Within r2SCAN+D3(BJ), a Ge_Al center in CaCu2Al2 [I4/mmm] (1 in 10) is found to have a density of electronic states g(E) within roughly 0.4 eV on either side of the Fermi level of 0.433 states/eV per atom. Ga5N3P2 [R3m] was studied in HSE06, where its density of electronic states g(E) within roughly 0.4 eV on either side of the Fermi level equals 0.034 states/eV per atom. Within HSE06, YScPt4Al2 [P-6m2] is found to have a density of electronic states g(E) within roughly 0.4 eV on either side of the Fermi level of 0.419 states/eV per atom. Within optPBE-vdW, an Al_Sn center in Ti3Sn [Pm-3m] (1 in 8) is found to have a density of electronic states g(E) within roughly 0.4 eV on either side of the Fermi level of 1.499 states/eV per atom. A Co_Nb center in Cr3Si-type Nb3Al (1 in 24) was studied in HSE06, where its density of electronic states g(E) within roughly 0.4 eV on either side of the Fermi level equals 0.829 states/eV per atom. Within GAM, a Pb_Pt center in BaPtN [P42/mmc] (1 in 8) is found to have a density of electronic states g(E) within roughly 0.4 eV on either side of the Fermi level of 0.447 states/eV per atom. A V_Nb^0 center (14-fold site) in Nb3Ru4Al [P4/mmm] (32-atom cell) was studied in HSE06, where its density of electronic states g(E) within roughly 0.4 eV on either side of the Fermi level equals 0.422 states/eV per atom. PdGa4Al [I4/mcm] was studied in PBEsol, where its density of electronic states g(E) within roughly 0.4 eV on either side of the Fermi level equals 0.244 states/eV per atom. A neutral Ag vacancy in AgCuO2 [P63/mmc] (32-atom cell) was studied in vdW-DF-cx, where its density of electronic states g(E) within roughly 0.4 eV on either side of the Fermi level equals 0.894 states/eV per atom, its net spin magnetic moment per cell equals 0.032 μB and its largest single-site spin moment (m_max) equals 0.004 μB. An In_Ga center in Sc4PdAu2Ga [R-3m] (1 in 4) was studied in LDA, where its density of electronic states g(E) within roughly 0.4 eV on either side of the Fermi level equals 0.790 states/eV per atom. Within SOGGA, a Co_Rh center in SrRhNiGa2 [I-4m2] (1 in 5) is found to have a density of electronic states g(E) within roughly 0.4 eV on either side of the Fermi level of 0.512 states/eV per atom. Ta3Ru [Pm-3n] was studied in PBEsol, where its density of electronic states g(E) within roughly 0.4 eV on either side of the Fermi level equals 0.622 states/eV per atom. IrAl3 [P63/mmc] was studied in v2-sregTM, where its density of electronic states g(E) within roughly 0.4 eV on either side of the Fermi level equals 0.221 states/eV per atom. Within BEEF-vdW, InAl5P3As3 [P3m1] is found to have a density of electronic states g(E) within roughly 0.4 eV on either side of the Fermi level of 0.247 states/eV per atom. NiSn6Bi [C2/m] was studied in HISS, where its density of electronic states g(E) within roughly 0.4 eV on either side of the Fermi level equals 0.370 states/eV per atom. Within r2SCAN, LaAuGa2 [C2/m] is found to have a density of electronic states g(E) within roughly 0.4 eV on either side of the Fermi level of 0.429 states/eV per atom.